Crystal; Symmetry; System; Theory; Remark; Result
Ni₂AuZn; P4/mmm, no. 123; -; DFT-PBEsol; -; "elastic modulus C13 168.1 GPa; elastic modulus C33 227.1 GPa; elastic modulus C44 107.6 GPa; largest local magnetic moment (spin contribution) 0.258 μ_B; Poisson's ratio (Hill) 0.342; polycrystalline longitudinal sound velocity 4.682 km s⁻¹"
Zr2Ag3; I4/mmm; Nb substituting for Zr, 1 in 10; DFT (r2SCAN); -; density of states within about 0.4 eV of the Fermi energy 0.523 states/eV per atom
MoNiAs(101̄0) slab; P6̄2m, no. 189; 20.6-Å-thick slab; hybrid DFT (HSE06); -; work function 4.23 eV
In₂GaPSb₂(100) slab; I4̄m2, no. 119; 4.4-Å-thick slab; DFT-PBEsol; -; E_surf 0.44 J m-2
Bi2O2S; Pnnm; (001) surface, 9.5 Å film; HISS; -; ionisation energy 5.39 eV
ordered SnS₁.₅Te₀.₅; C2/m, no. 12; freestanding sheet, 2-layer-thick film; r2SCAN+D3(BJ)-ATM+SOC; -; ionisation energy 6.12 eV
Zr4InN3; P63/mmc; O substituting for N (site 2 of 2), 1 in 18; DFT-PBEsol; -; substitution energy -1.02 eV
BaCaPb(100) slab; P4/nmm, no. 129; 10.5-Å-thick slab; hybrid DFT (HSE06); -; calculated band gap E_g 0.29 eV
FeCo₄Ni₈(100) slab; C2/m, no. 12; 11.7-Å-thick slab; hybrid DFT (HSE06); -; work function 4.30 eV
YAu₃(001) slab; Pmmn, no. 59; 5.1-Å-thick slab; DFT-PBEsol; -; work function 4.35 eV
GdLa3O; Cmmm; Y substituting for Gd, 1 in 6; hybrid DFT (HSE06); -; "density of states within about 0.4 eV of the Fermi energy 0.693 states/eV per atom; spin polarisation in the vicinity of the Fermi level 0.59 %; total magnetization of the cell 7.267 μ_B; largest local magnetic moment (spin contribution) 7.862 μ_B"
SrFe2ZrO6; Pmn21; (110) surface, 8.8 Å film; rigid-ion Morse (force field); not the ground state; E_surf 2.87 J m-2